DFT results

formula & symmetry & functional & volume [Å³ per atom] \\
\hline
Sc5Ir4Al & P4/mmm & r2SCAN meta-GGA & 17 \\
LaAl4Cm3O12 & R32 & r2SCAN meta-GGA & 11 \\
Rb3YBi2S6 & C2/m & r2SCAN+rVV10 & 28 \\
K2BaPaTe4 & P2/m & r2SCAN+rVV10 & 40 \\
CrVO2Cl2 & Pmm2 & r2SCAN+U+rVV10 & 16 \\
Ba4Nb4O11 & P4/mmm & r2SCAN meta-GGA & 14 \\
V2AuGa & P4/mmm & r2SCAN meta-GGA & 15 \\
YP2O7 & Pa-3 & r2SCAN meta-GGA & 17 \\
Ca3Pd2Pt7 & R-3m & r2SCAN meta-GGA & 18 \\
CaRhIO6 & P-31c & r2SCAN meta-GGA & 13 \\
C26H24N2O4 & P-1 & r2SCAN+rVV10 & 9 \\
Li2AgPuBr8 & P-1 & r2SCAN+rVV10 & 29 \\